DFT results

* Ca-La-Al compound Ca<sub>3</sub>LaAl<sub>8</sub> (space group #160): hybrid DFT (HSE06) density of electronic states g(E) within roughly 0.4 eV on either side of the Fermi level 0.425 states/eV per atom
* LaRhPF (space group #129), neutral missing F atom (v<sub>F</sub>), 32-atom cell: optB88-vdW density of electronic states g(E) within roughly 0.4 eV on either side of the Fermi level 0.538 states/eV per atom
* Ta-Pt compound TaPt<sub>2</sub> (space group #71), neutral missing Pt atom (v<sub>Pt</sub>), 27-atom cell: hybrid DFT (HSE06) density of electronic states g(E) within roughly 0.4 eV on either side of the Fermi level 0.434 states/eV per atom
* titanium copper antimonide (Ti<sub>5</sub>CuSb<sub>3</sub>) (space group #193), substitutional Pb impurity at the Sb site (Pb<sub>Sb</sub>), 1 in 12: DFT (PBEsol) density of electronic states g(E) within roughly 0.4 eV on either side of the Fermi level 0.758 states/eV per atom